First-principles data

We ran hybrid DFT (HSE06) on La2O2Te (I4/mmm, No. 139) (remark: with a line 66% as strong at 304 cm⁻¹) and found that its strongest Raman line above 50 cm⁻¹ in HSE06 is 424 cm⁻¹.
We ran hybrid DFT (HSE06) on WLaCaO4F3 (Cc, No. 9) (remark: relaxed again to a c axis 9% longer than its try's) and found that its strongest Raman line above 50 cm⁻¹ in HSE06 is 974 cm⁻¹, its scattering efficiency of the strongest Raman line above 50 cm⁻¹ in HSE06 is 71.0 10⁻⁹ per cm and steradian, its scattering efficiency of all the Raman lines above 50 cm⁻¹, longitudinal ones aside, in HSE06 is 340.4 10⁻⁹ per cm and steradian, its share of the strongest Raman line in the spectrum's area, in HSE06 is 21 % and its highest vibration at Γ, without the longitudinal shift, in HSE06 is 974 cm⁻¹.